{"formula": "Sr-Ga-Sn compound Sr2GaSn", "sg": "Amm2", "xc": "SevenNet-l3i5 (machine-learned potential)", "Voigt–Reuss–Hill shear modulus [GPa]": 13.86, "Hill-averaged Young's modulus [GPa]": 35.96, "ν (Hill average)": 0.297, "polycrystalline longitudinal sound velocity [km s⁻¹]": 3.261, "polycrystalline transverse sound velocity [km s⁻¹]": 1.752, "Debye temperature derived from elastic moduli [K]": 180.8}
{"formula": "Ti8Ni2AgPd", "sg": "I4/mmm", "xc": "MACE-MPA-0 (machine-learned potential)", "polycrystalline transverse sound velocity [km s⁻¹]": 2.808, "Debye temperature derived from elastic moduli [K]": 375.2}
{"formula": "C40 CrSi2", "sg": "P6222", "case": "(0001) in-plane biaxial strain of -2%", "xc": "PET-MAD-S 1.6 (machine-learned potential)", "lowest optical-branch frequency at the BZ center (negative for an imaginary mode) [1/cm]": 214.5}
{"formula": "WOF3", "sg": "Cmcm", "xc": "rVV10", "electronic density of states near the Fermi level (within about 0.4 eV) [states/eV per atom]": 0.589}
{"formula": "Zr-Pt-Zn compound ZrPtZn", "sg": "P-62m", "xc": "DFT (PBEsol)", "density [g cm⁻³]": 11.47, "average nearest-neighbour interatomic distance [Å]": 2.669, "cell parameter a [Å]": 7.175, "c-axis length [Å]": 3.425, "mean bond length between the Zn site and its 4 nearest neighbours [Å]": 2.617}
{"formula": "InB3P3As", "sg": "P3m1", "xc": "DFT-LDA", "electronic density of states near the Fermi level (within about 0.2 eV) [states/eV per atom]": 0.192}
{"formula": "VNbWC3 (vanadium niobium tungsten carbide)", "sg": "I4mm", "case": "uniaxial strain ∥ [100]: +1.5%, transverse dimensions constant", "xc": "r2SCAN meta-GGA", "remark": "without LO-TO splitting", "highest-frequency Γ mode without LO–TO splitting [1/cm]": 750}
{"formula": "Li2BaSbP", "sg": "I4mm", "xc": "PET-MAD-S 1.6 (machine-learned potential)", "lowest optical-branch frequency at the BZ center (negative for an imaginary mode) [1/cm]": 90.15}
{"formula": "wurtzite InN", "sg": "P63mc", "case": "strained +4.5% in shear between [1-100] and [0001]", "xc": "r2SCAN meta-GGA", "energy relative to the unstrained structure [meV/atom]": 5.011, "shear stress σs [GPa]": 2.273}
{"formula": "CsKScBiTe4", "sg": "P2/m", "xc": "PET-MAD-S 1.6 (machine-learned potential)", "compression modulus [GPa]": 29}
{"formula": "Ba3O2Te", "sg": "P-3m1", "xc": "DFT (PBEsol)", "remark": "without LO-TO splitting", "highest-frequency Γ mode without LO–TO splitting [1/cm]": 328}
{"formula": "Ta2TiSi3C6", "sg": "P3m1", "case": "+3.6% shear strain between [0001] and [11-20]", "xc": "DFT (PBEsol)", "lowest optical-branch frequency at the BZ center (negative for an imaginary mode) [1/cm]": 39.91}